Compound & System & Method & Remark & E_t − E_v (-1/-2), a-InGaZnO4 [eV] \\
\hline
interstitial O atom in the vicinity of the a-SiO2/a-InGaZnO4 interface & 1.2 Å into the amorphous InGaZnO4 from interface 1, bonded to 1 In + 1 O at charge +2, bonded to 2 Ga + 1 In at charge -2 & TASK & one site in one model; a metastable level in HSE06; the glass itself may hold the carrier; not converged with the cell's size; the same calculation in HSE06 missed its lab check & 0.71 \\